DFT results

* BaZnBO$_3$F (No. 174), +3% biaxial strain in the (11-20) plane, other dimensions held: DFT (r2SCAN) mean nearest-neighbour distance 1.795 Å, shortest bond length from B to its first coordination sphere 1.383 Å, maximum distance from B to its first-shell neighbors 1.385 Å